{"formula": "AgBiSe3Sr (100) surface", "sg": "P21/m", "case": "Ag termination above Se", "xc": "r²SCAN+rVV10", "surface energy [J/m2]": 0.57}
{"formula": "Mg5Se4S", "sg": "Immm", "case": "(105) surface, ending in Mg5Se4S over Mg5Se4S", "xc": "r2SCAN", "surface energy [J/m2]": 0.41}
{"formula": "GaGeSb", "sg": "P-3m1", "case": "(0001) surface, ending in Ga over Sb", "xc": "r²SCAN+rVV10", "surface energy [J/m2]": 1.02}
{"formula": "orthorhombic gadolinium disilicate (210) surface", "sg": "Pnma", "case": "O termination above O", "xc": "r2SCAN", "surface energy [J/m2]": 1.14}
{"formula": "mixed-valence perovskite AuCsI3 (001) surface", "case": "a half-occupied layer of Cs termination above I", "xc": "r²SCAN+rVV10", "surface energy [J/m2]": 0.24}
{"formula": "ordered Ba0.75Sr0.25TiO3 (100) surface", "sg": "I4mm", "case": "a half-occupied layer of Ti4O8 termination above Ba3SrO4", "xc": "r2SCAN", "surface energy [J/m2]": 1.23}
{"formula": "zirconium(III) iodide (ZrI3)", "sg": "P63/mcm", "case": "(10-10) slab, I termination above ZrI", "xc": "r²SCAN+rVV10", "surface energy [J/m2]": 0.13}
{"formula": "GaNO2Zn2 (010) surface", "sg": "Cmc21", "case": "GaNO2Zn2 termination above GaNO2Zn2", "xc": "r2SCAN", "surface energy [J/m2]": 1.39}
{"formula": "IGZO (ZnInGaO4)", "sg": "Cmcm", "case": "(010) slab, a half-occupied layer of In2O4 termination above ZnGa", "xc": "r2SCAN", "surface energy [J/m2]": 1.30}
{"formula": "Ni2TaTe3 (20-1) surface", "sg": "P21/m", "case": "Te termination above Te, Ni, TaTe and Ni", "xc": "r²SCAN+rVV10", "surface energy [J/m2]": 0.39}
{"formula": "O9Si3SrTi (0001) surface", "sg": "P-6c2", "case": "a half-occupied layer of SrTi termination above 3 O", "xc": "r2SCAN", "surface energy [J/m2]": 1.83}
{"formula": "Mg7Sn", "sg": "I4/mmm", "case": "(114) surface, ending in Mg7Sn over Mg7Sn", "xc": "r2SCAN", "surface energy [J/m2]": 0.57}